Calculated properties

Calculations on the gas-phase DEA reaction WCl₂Br₂ + e⁻ → WCl₂Br + Br⁻ with ωB97M-V//ωB97X-D3(BJ) (remark: not checked against measurements) yield a thermodynamic threshold (T = 0 K) of -0.11 eV.
With DD-RSH-CAM, we obtain for Zn on Mg's site in MgO [Fm-3m] a most positive stable charge state of 1 e and a minimum stable charge state of 0.00 e.
Calculations on the surface reaction hfac(ads) + CH₃OH(ads) → Hhfac(ads) + CH₃O(ads) on Ru(0001) (Hhfac: hexafluoroacetylacetone (enol), hfac: hexafluoroacetylacetonate) with rev-vdW-DF2 (remark: this method missed its lab check; a lower minimum lies just before the saddle) yield a ΔE‡ from the separately adsorbed reactants of 0.05 eV.
Calculations on Si–O bond cleavage in SiF₃-OSiH₃ (a cluster model of SiO₂) by aqueous F⁻ in the presence of NH₄⁺ (3 additional explicit water molecules, 1 M preassociated etchant, associative pathway) with ωB97M-V/SMD//B3LYP-D4 (remark: this method missed its lab check; the change with temperature is unreliable) yield an effective activation Gibbs energy at 80 °C (maximum rise above the lowest preceding minimum, reactants included) of 40.6 kJ mol⁻¹ and a log10 of the per-bond transition state theory rate in s⁻¹ at 80 °C with 1 M preformed etchant complex of 6.9.
Calculations on the second intermediate in the aqueous cleavage of the B-O bond of B(OH)2-OPO(OH)2 (a cluster model of borophosphosilicate glass) by water (3 further explicit waters, in pure water, associative path; at this point: adduct) with ωB97M-V/SMD//B3LYP-D4 yield a Wiberg bond order (WBO) of the boron–oxygen bond to the leaving group of 0.68, an IAO charge on the central B atom of 0.90 e and a charge of the departing O atom in the intrinsic atomic orbital basis of -0.88 e.
Calculations on gaseous SbH2Br⁺ (doublet, rearranged, cation of: bromodihydridoantimony) with ωB97X-D3(BJ) yield a maximum Hirshfeld net spin (α − β) at any one hydrogen centre of 0.02 and a Hirshfeld spin population on the Br atom of 0.05.
With DD-RSH-CAM, we obtain for a Fe substitutional on C in 3C-carborundum a shortest Fe–C separation, defect charge +3 of 2.08 Å, a Δr(Fe) from the lattice site, q = +3 of 1.44 Å, a shortest Fe–Si separation, defect charge +2 of 2.19 Å, a Δr(Fe) from the lattice site, q = +2 of 1.01 Å, a shortest Fe–Si separation, defect charge +1 of 2.13 Å and a Δr(Fe) from the lattice site, q = +1 of 1.09 Å.
Calculations on the Σ17[001](530) symmetric tilt GB in BCC Fe with RPBE (remark: not checked against measurements) yield a work of separation of 3.10 J m-2.
With r2SCAN meta-GGA, we obtain for interfacial Zr in the Cu(111)/N-TaN(0001) coincidence interface (N-terminated TaN, WC structure type) (solute coverage 1 atom per 0.66 nm², 4:3 coincidence cell, 30° rotation, TaN strained -0.6% and -0.6%) (remark: this method missed its lab check; an idealized interface, with no sites tried inside the TaN; the two sides sheared, so it depends on the coverage; the fracture surfaces are metastable) a ΔW_sep per solute atom (Rice-Wang), solute on the Cu fracture surface, negative for embrittlement of 2.70 eV and a change in work of separation per unit area (solute on the Cu fracture surface) of 0.65 J m-2.
With ωB97M-V//ωB97X-D3(BJ), we obtain for the gas-phase DEA channel MoOCl(NH₂) + e⁻ → MoOCl + NH₂⁻ (remark: not checked against measurements; a ground state's spin is unsure) a thermodynamic threshold (T = 0 K) of 3.06 eV.
Calculations on gaseous CoF2 (10 Pa in N₂ diluent (100 Pa)) with unimolecular rate theory on ωB97M-V//PBE0-D3(BJ) (remark: this method missed its lab check on main-group rates; spin-contaminated) yield a log10 of an upper bound on the summed rates of all one-step unimolecular decomposition channels in s⁻¹ at 100 °C of -60.7, a log10 of an upper bound on the summed rates of all one-step unimolecular decomposition channels in s⁻¹ at 200 °C of -45.5, a log10 of an upper bound on the summed rates of all one-step unimolecular decomposition channels in s⁻¹ at 300 °C of -35.7 and a log10 of an upper bound on the summed rates of all one-step unimolecular decomposition channels in s⁻¹ at 400 °C of -28.8.
With r2SCAN+rVV10, we obtain for a free-standing Hf₀.₅Zr₀.₅O₂ slab (parent phase: polar orthorhombic Pca21, orientation: (111), cation layers: 5) (polar direction c, Hf/Zr/Hf/Zr plane sequence, per 45 Å² cell the positive face gains 1 F⁻ and the negative face an equal number of H⁺) (remark: not checked against measurements) a layer-averaged cation Bader charge (cation layer 1, numbered from the positive face of the polarisation) of 2.66 e, a layer-averaged cation Bader charge (cation layer 2, numbered from the positive face of the polarisation) of 2.67 e, a layer-averaged cation Bader charge (cation layer 3, numbered from the positive face of the polarisation) of 2.67 e, a layer-averaged cation Bader charge (cation layer 4, numbered from the positive face of the polarisation) of 2.68 e and a layer-averaged cation Bader charge (cation layer 5, numbered from the positive face of the polarisation) of 2.65 e.